[r2SCAN+rVV10] bare Ru(0001) surface, reaction Hf(OtBu)4 → Hf(OtBu)3* + OtBu* (Hf(OtBu)4 = tetrakis(tert-butoxo)hafnium) at a full inhibitor layer of butanal (bound by butanal → C4H7O* + ½ H2; 3.8 per nm²), less one molecule per cell,, 1.57 nm² supercell (remark: an unconfirmed saddle; the inhibitors move aside, over an unknown barrier): Bader charge of the reacting Ru atom at the transition state = 0.21 e, Bader charge of the reacting Hf atom at the transition state = 2.64 e, Bader charge of the reacting O atom at the transition state = -1.13 e